Simulation summary

compound; theory; remark; barrier to pass through the sheet from where it lands [eV]
one Pt atom on free-standing monolayer 1T-PtSe2 with two Se vacancies, one in each face and as close as they can be; r²SCAN+rVV10; "not checked against measurements; leaving the opening costs more"; 1.86